crystal & space group & system & functional & remark & result \\
\hline
WGeNi & I4mm & - & DFT-PBE & doubtful & density of states within about 0.2 eV of the Fermi level 0.248 states/eV per atom \\
Zr$_2$AgCuSi$_4$ & P-4m2 & +1% [110] uniaxial strain & DFT-PBEsol & - & density of states within about 0.2 eV of the Fermi level 0.400 states/eV per atom; energy relative to the unstrained cell 1.199 meV/atom; uniaxial stress, positive in tension 2.363 GPa \\
TiMoSi4 & Amm2 & - & DFT-PBE & - & density of states within about 0.2 eV of the Fermi level 0.612 states/eV per atom \\
Hf$_3$Nb$_3$C$_4$ & P3m1 & constrained to the Ti$_3$Nb$_3$C$_4$ lattice & DFT (LDA) & - & density of states within about 0.2 eV of the Fermi level 0.440 states/eV per atom \\
PtRhCu$_2$ & R3m & - & LAK & - & density of states within about 0.2 eV of the Fermi level 0.999 states/eV per atom; mean Fermi velocity 3.617 10⁵ m/s \\
Ga$_2$NAs & R3m & - & PBE+D3(BJ) & - & density of states within about 0.2 eV of the Fermi level 0.129 states/eV per atom \\
La$_2$FeCoSi$_2$ & P-4m2 & biaxial ε$_∥$ = -1.5%, (001) plane & DFT (LDA) & doubtful: the average over energy may be far from the value at the Fermi level itself, and can even change the other way & density of states within about 0.2 eV of the Fermi level 0.478 states/eV per atom \\
B2 GaRu & - & - & revPBE & - & density of states within about 0.2 eV of the Fermi level 0.975 states/eV per atom; mean Fermi velocity 4.470 10⁵ m/s; elastic constant C11 262.7 GPa \\
Cr4GaAlC2 & P-6m2 & - & DFT-PBE & - & density of states within about 0.2 eV of the Fermi level 0.843 states/eV per atom \\
Zr$_2$NCl & P-6m2 & constrained to the Ti$_2$NCl lattice & DFT-r2SCAN & - & density of states within about 0.2 eV of the Fermi level 0.288 states/eV per atom; mean Fermi velocity 4.916 10⁵ m/s \\
CsCl-type indium monobismuthide & - & - & DFT-PBE & - & density of states within about 0.2 eV of the Fermi level 0.587 states/eV per atom; mean Fermi velocity 11.64 10⁵ m/s \\
titanium(IV) sulfide & - & free-standing 2D crystal, constrained to the VS$_2$ lattice & DFT-r2SCAN & doubtful & density of states within about 0.2 eV of the Fermi level 0.189 states/eV per atom \\
Re2SeS3 & - & sheet & DFT (LDA) & - & density of states within about 0.2 eV of the Fermi level 0.237 states/eV per atom \\
SnSi$_2$ & P6/mmm & - & DFT-PBEsol & - & density of states within about 0.2 eV of the Fermi level 0.545 states/eV per atom; mean Fermi velocity 11.10 10⁵ m/s; energy relative to the P-3m1 structure 176.5 meV/atom \\
ordered Ir$_2$Si$_{0.5}$Ge$_{0.5}$ & P-6m2 & - & DFT-PBEsol & - & density of states within about 0.2 eV of the Fermi level 0.494 states/eV per atom \\
TaWS2Te2 & - & sheet & DFT-r2SCAN & - & density of states within about 0.2 eV of the Fermi level 0.522 states/eV per atom \\